Formula	Space group	System	Theory	Remark	Result
α-PbO2-type GeO2	-	N_O	r2SCAN with HSE06 band edges	-	number of unpaired electrons per defect of charge +3 0.00; number of unpaired electrons per defect of charge +2 1; number of unpaired electrons per defect of charge +1 0.00; number of unpaired electrons per defect of charge 0 1; number of unpaired electrons per defect of charge -1 0.00
Au4Al	P2_13	V_Al (q = 0), Al-rich growth conditions	r²SCAN	-	formation energy of the unrelaxed defect 1.90 eV
wurtzite AlN	P6_3mc	Si_N	HSE	further charges may be stable	free-to-bound emission linewidth at 300 K (hole capture in charge state -1) 0.57 eV
AgCuHgSiS4	I-4	(001)-oriented surface, terminated by Cu (out of AgCu) over 2 S, from the bulk band edges	r²SCAN	-	valence band maximum below the vacuum level 5.2 eV